Simulation summary

crystal & case & theory & remark & potential energy (relative to the slab at rest and the projectile far away) [eV] \\
\hline
(2×1)-reconstructed silicon (100) surface with one chlorine atom bonded to each dimer atom & one impact of a neutral 50 eV Ar atom, incident at 55° from the normal, on a line that passes 0.91 Å from Cl 1.9 Å above the top and 1.65 Å from Si 1.2 Å below the top, slab at 0 K, at the moment of the greatest force on the projectile & RPBE on r²SCAN geometries & not checked against measurements; one trajectory, not a mean & 17.28 \\
bare monoclinic HfO2(-111) & one impact of a neutral 50 eV Ne atom, incident along the normal, on a line that passes 0.80 Å from O 1.2 Å below the top and 1.59 Å from Hf 1.2 Å below the top, slab at 0 K, at the moment of the greatest force on the projectile & RPBE on r²SCAN geometries & not checked against measurements; one trajectory, not a mean & 18.23 \\